First-principles data

crystal; symmetry; functional; remark; mixing enthalpy with respect to Fm3̄m BaSe and Fm3̄m CaSe [meV/atom]
Ba3CaSe4; Pm-3m; TPSSh; doubtful: it includes the strain energy of another functional's geometry; 71.35